HSE gives antisite C on the Si sublattice complexed with a Sc atom occupying a Si lattice site in 4H-silicon carbide (4H polytype, charge 0, spin 1/2, on the hexagonal site of Si and the quasi-cubic site of Si, about Cs symmetry, nucleus: Si with 4 C at 1.87 to 1.89 Å, 1.87 Å from the atom with the most spin) (remark: the isotropic part lacks core polarization) a principal ²⁹Si hyperfine value (smallest in size) of 29.0 MHz, a principal ²⁹Si hyperfine value (middle in size) of 29.3 MHz and a principal ²⁹Si hyperfine value (largest in size) of 31.1 MHz.

HSE gives substitutional Au complexed with substitutional Bi in c-silicon (charge +1, spin 3/2, about C3v symmetry, nucleus: Si with 4 Si at 2.35 to 2.36 Å, 5.69 Å from the atom with the most spin, mean of 3 alike) (remark: the ground state is unsure; the isotropic part lacks core polarization) a principal ²⁹Si hyperfine value (smallest in size) of -5.02 MHz, a principal ²⁹Si hyperfine value (middle in size) of -5.18 MHz and a principal ²⁹Si hyperfine value (largest in size) of -10.7 MHz.

HSE predicts that an Ag atom occupying a Si lattice site in beta-silicon nitride (charge -1, spin 1, about Cs symmetry, nucleus: Si with 4 N at 1.69 to 1.74 Å, 3.19 Å from the atom with the most spin, mean of 2 alike) (remark: the isotropic part lacks core polarization) has a principal ²⁹Si hyperfine value (smallest in size) of 4.87 MHz, a principal ²⁹Si hyperfine value (middle in size) of 7.17 MHz and a principal ²⁹Si hyperfine value (largest in size) of 7.47 MHz.